{"compound": "single Zr atom on free-standing ML 1H-TaS2 with one empty S column", "system": "at the relaxed adatom position", "method": "rev-vdW-DF2", "remark": "the same calculation in r2SCAN+rVV10 missed its lab check", "distance from the sheet's mid-plane [Å]": 2.24}
{"compound": "Nb adatom on free-standing graphene with a 21.8° tilt grain boundary of pentagon-heptagon pairs", "system": "at the saddle point for penetration through the sheet", "method": "r²SCAN+rVV10", "distance from the sheet's mid-plane [Å]": 0.35, "Bader charge of Nb [e]": 1.80, "Hirshfeld moment of Nb [μB]": 0.74, "net spin moment [μB]": 1, "shortest Nb-C distance [Å]": 1.99, "deformation energy of the sheet [eV]": 11.83}
{"compound": "one Cr atom on free-standing graphene with a six-atom hole (one ring) whose 6 rim atoms are replaced by N", "system": "where it lands", "method": "r²SCAN+rVV10", "remark": "this method missed its lab check", "distance from the sheet's mid-plane [Å]": 0.00}
{"compound": "one K atom on free-standing graphene with a four-atom hole (one C and its three neighbours) whose 6 rim atoms each carry one H", "system": "at the transition state for passing through", "method": "r²SCAN+rVV10", "distance from the sheet's mid-plane [Å]": 0.93, "Bader charge of K [e]": 0.83, "Hirshfeld moment of K [μB]": 0.01, "net spin moment [μB]": 1, "shortest K-H distance [Å]": 2.17, "shortest K-C distance [Å]": 2.78}
{"compound": "one Bi atom on free-standing monolayer 1H-WSe2 with two neighbouring empty Se columns", "system": "at the transition state for passing through", "method": "r²SCAN+rVV10", "distance from the sheet's mid-plane [Å]": 1.03, "Bader charge of Bi [e]": -0.12, "Hirshfeld moment of Bi [μB]": 0.03, "net spin moment [μB]": 1, "shortest Bi-W distance [Å]": 2.62, "deformation energy of the sheet [eV]": 3.40}
{"compound": "single Ca atom on free-standing graphene with a C monovacancy whose 3 edge atoms are substituted by N", "system": "at the saddle point for penetration through the sheet", "method": "r²SCAN+rVV10", "distance from the sheet's mid-plane [Å]": 0.61, "Bader charge of Ca [e]": 1.52, "Hirshfeld moment of Ca [μB]": 0.07, "net spin moment [μB]": 1, "shortest Ca-C distance [Å]": 2.22, "shortest Ca-N distance [Å]": 2.23}
{"compound": "one S atom on free-standing graphene with a divacancy", "system": "atom at the site where it lands", "method": "r²SCAN+rVV10", "remark": "bonds of the sheet break open", "distance from the sheet's mid-plane [Å]": 0.00, "Bader charge of S [e]": 0.52, "magnetic moment in the PAW sphere of S [μB]": 0.00, "shortest distance from the guest S to the sheet's C [Å]": 1.85, "largest displacement of an atom of the sheet [Å]": 0.46, "net spin moment [μB]": 0.00}
{"compound": "Ag adatom on freestanding h-BN monolayer with a one-ring, six-atom pore, 6 rim atoms each bonded to one H", "system": "at the saddle point for penetration through the sheet", "method": "r²SCAN+rVV10", "distance from the sheet's mid-plane [Å]": 0.31, "Bader charge of Ag [e]": 0.09, "Hirshfeld moment of Ag [μB]": 0.47, "net spin moment [μB]": 1, "shortest Ag-H distance [Å]": 2.10, "deformation energy of the sheet [eV]": 0.52}
{"compound": "one Na atom on free-standing pristine graphene, at 6% biaxial tension", "system": "where it lands", "method": "r²SCAN+rVV10", "remark": "this method missed its lab check", "distance from the sheet's mid-plane [Å]": 2.18}
{"compound": "one Fe atom on free-standing monolayer 1H-MoS2 with a 21.8° tilt boundary of pentagons and heptagons, with S-S bonds", "system": "at its deepest site", "method": "r²SCAN+rVV10", "distance from the sheet's mid-plane [Å]": 0.00, "Bader charge of Fe [e]": 0.62, "Hirshfeld moment of Fe [μB]": 1.98, "net spin moment [μB]": 2, "shortest Fe-S distance [Å]": 2.19, "shortest Fe-Mo distance [Å]": 2.64}
{"compound": "single Ir atom on free-standing ML 1H-NbS2 with one empty S column", "system": "at the saddle point for penetration through the sheet", "method": "rev-vdW-DF2", "distance from the sheet's mid-plane [Å]": 0.00, "Bader charge of Ir [e]": -0.88, "shortest Ir-Nb distance [Å]": 2.37, "deformation energy of the sheet [eV]": 0.95}
{"compound": "Zn single atom on suspended monolayer h-BN with a single V_B defect", "system": "at the relaxed adatom position", "method": "r²SCAN+rVV10", "remark": "this method missed its lab check", "distance from the sheet's mid-plane [Å]": 0.99}